First-principles data

Compound, Space group, Case, Theory, Mean lattice thermal conductivity at 300 K by the Boltzmann equation in a learned potential [W/(m K)], Lattice thermal conductivity in its best direction at 300 K by the Boltzmann equation in a learned potential [W/(m K)], Lattice thermal conductivity in its worst direction at 300 K by the Boltzmann equation in a learned potential [W/(m K)], Ratio of the best direction's lattice thermal conductivity to the worst's at 300 K by the Boltzmann equation in a learned potential, Mean lattice thermal conductivity with one isotope of each element at 300 K by the Boltzmann equation in a learned potential [W/(m K)], "Mean width of the phonons, as a share of their frequency, at 300 K by the Boltzmann equation in a learned potential [%]"
Cs3CuTiS4, P2/c, temperature: 300, "Boltzmann equation in PET-OMAD, on a structure that the potential relaxed and DFT didn't", 0.31, 0.53, 0.17, 3.12, 0.32, 7.7